First-principles data

Crystal & Symmetry & Case & Functional & Remark & Result \\
\hline
NbFe3Te4 & P-43m & - & r2SCAN & - & maximum atom-resolved spin moment 3.065 Bohr magnetons \\
Ga4AlAs3Sb2 & Imm2, No. 44 & pressurized to 2 GPa & PBEsol & - & cell volume per atom 24.2 A^3/atom \\
1T-TiSe2 & P-3m1 & - & RPA@r2SCAN & - & formation energy from the elements -1.21 eV atom⁻¹ \\
YNi2Ge2 & I4/mmm, No. 139 & - & HSE06 & - & formation energy from the elements -0.75 eV atom⁻¹ \\
PbMgSSe & Cm, No. 8 & - & MACE-MPA-0 (machine-learned potential) & - & cell volume per atom 24.3 A^3/atom \\
CaAu2Sn7 & I4/mmm & +2.25% uniaxial strain along [001] & HSE06 & - & calculated Eg 0.00 eV \\
V2FeC2 & Cmc21, No. 36 & - & r2SCAN & - & net magnetization 0.43 μB per atom \\
Sr6CSeCl6 & P4/mmm, No. 123 & - & r2SCAN & - & C44 14.47 GPa; ν_VRH 0.248; aggregate compressional wave velocity VP 4.459 km s⁻¹; transverse elastic wave velocity in the polycrystal 2.583 km s⁻¹; ΘD (elastic) 274.6 K \\
YScO4 & Cm, No. 8 & biaxial ε∥ = +1%, (001) plane & PBEsol & - & calculated Eg 3.45 eV \\
Ti3ZrO8 & P-42m, No. 111 & - & HSE06 & - & calculated minimum direct band gap 4.164 eV \\
MnAg5 & Cmmm, No. 65 & - & HISS & - & net magnetization 0.79 μB per atom \\
CaBPO5 & P3221 & - & HSE06 & - & calculated Eg 7.40 eV \\
AgSbF6 & Fm-3m & - & r2SCAN & doubtful & hole effective mass mh* harmonically averaged over directions 2.772 mₑ \\
Cs2ZnCl3F2 & Amm2 & -0.5% uniaxial strain along [010] & r2SCAN & - & cell volume per atom 27.2 A^3/atom \\
Ga2AlAs2Sb & P3m1 & - & r2SCAN & - & bulk modulus K 64 GPa \\
C3H6CrN2O6 & P21/m & -2.25% biaxial strain in the (001) plane & rVV10 & doubtful: the cell isn't fully relaxed & hole effective mass mh* harmonically averaged over directions 4.610 mₑ; E_strained − E_unstrained 1.139 meV per atom; average of the two in-plane principal stresses (tension taken as positive) -0.841 GPa \\
RbKPb2P2 & P3m1, No. 156 & at the lattice parameters of RbKPb2As2 & r2SCAN & - & calculated Eg 0.67 eV \\
In6N3PAs2 & P3m1, No. 156 & P3m1 chemical order, 0% hetero-pairs & PBEsol & - & calculated Eg 0.00 eV \\
Cd4ZnS5 & R3m & - & GW (G₀W₀@r2SCAN) & - & calculated Eg 2.24 eV \\
PtS2F2 & C2/m, No. 12 & - & HSE06 & - & DOS near EF (about ±0.2 eV) 0.233 states/eV per atom \\
AgBi2Sb & Pmmm, No. 47 & - & MACE-MPA-0 (machine-learned potential) & - & formation energy from the elements 0.14 eV atom⁻¹ \\
GaSe2 & P1, No. 1 & +0.8% [100] uniaxial strain & HSE06 & - & conduction-band effective mass 0.24 mₑ \\
Ag2CoSiTe4 & I-42m, No. 121 & +2.4% biaxial (001) strain at constant perpendicular cell length & r2SCAN & - & net magnetization 0.38 μB per atom \\
C6H12O6Re2S2 & P-1, No. 2 & pressurized to 4 GPa & rVV10 & - & calculated minimum direct band gap 1.861 eV \\